DFT results

When AgNiCoF₆ (silver nickel cobalt fluoride) [#15] is calculated with r2SCAN+U, the C44 is 14.8 GPa, the C55 is 13.8 GPa, the C66 is 22.3 GPa, the C15 is 2.4 GPa, the C25 is -8.6 GPa and the C35 is -1.7 GPa. We ran DFT (r2SCAN) on Pt5Al [Cmmm] and found that its C11 is 322 GPa, its C12 is 218 GPa, its C13 is 223 GPa, its C22 is 334 GPa, its C23 is 204 GPa and its C33 is 332 GPa. We ran DFT (r2SCAN) on the Y-Co-Ga compound Y₃Co₄Ga₂ [#12] and found that its C44 is 56.8 GPa, its C55 is 20.2 GPa, its C66 is 28.6 GPa, its C15 is -17.8 GPa, its C25 is 10.6 GPa and its C35 is 17.4 GPa. When Zr₃AlN (zirconium aluminum nitride) [#63] is calculated with DFT (r2SCAN), the C44 is 93.6 GPa, the C55 is 113 GPa and the C66 is 127 GPa. We ran r2SCAN+rVV10 on Y₆PdBr₁₀ (yttrium palladium bromide) [#2] and found that its C24 is 0.2 GPa, its C25 is -1.2 GPa, its C26 is -9.4 GPa, its C34 is -10.2 GPa, its C35 is -5.8 GPa and its C36 is 1.6 GPa. We ran DFT (r2SCAN) on Pd₄Al₃Si (palladium aluminum silicide) [#146] and found that its C11 is 264 GPa, its C12 is 113 GPa, its C13 is 124 GPa, its C33 is 284 GPa, its C44 is 73.8 GPa and its C14 is 7.2 GPa. We ran r2SCAN+rVV10 on C5H5BrN2 [P21/c] and found that its C11 is 28.5 GPa, its C12 is 6.8 GPa, its C13 is 7.9 GPa, its C22 is 13.9 GPa, its C23 is 10.7 GPa and its C33 is 18.6 GPa. We ran DFT (r2SCAN) on CaYAgS3 [C2/m] and found that its C44 is 27.7 GPa, its C55 is 31.8 GPa, its C66 is 20.6 GPa, its C15 is -1.9 GPa, its C25 is -0.5 GPa and its C35 is 0.7 GPa. When Sr₂IrSi₃ (strontium iridium silicide) [#69] is calculated with DFT (r2SCAN), the C44 is 31.6 GPa, the C55 is 54.5 GPa and the C66 is 32.0 GPa. When the Ta-Pt-Sn compound TaPt₆Sn [#123] is calculated with DFT (r2SCAN), the C11 is 341 GPa, the C12 is 194 GPa, the C13 is 186 GPa, the C33 is 316 GPa, the C44 is 54.8 GPa and the C66 is 105 GPa. We ran DFT (r2SCAN) on LaRh2As2 [C2/m] and found that its C46 is 2.2 GPa. We ran DFT (r2SCAN) on the Ir-Cu-Ga compound IrCuGa₃ [#12] and found that its C11 is 218 GPa, its C12 is 95.0 GPa, its C13 is 102 GPa, its C22 is 208 GPa, its C23 is 82.8 GPa and its C33 is 212 GPa.